DFT results

A nanosheet of ordered Zr0.75Ti0.25Se2 [Pmm2, orthorhombic] (layer count 1) was studied in PBE+D3(BJ) (remark: doubtful), where its EA equals 5.37 eV.
The (11-20) surface of MgBeO2 [P3m1] (13.5 Å film) was studied in HSE06@PBE, where its EA equals 1.53 eV.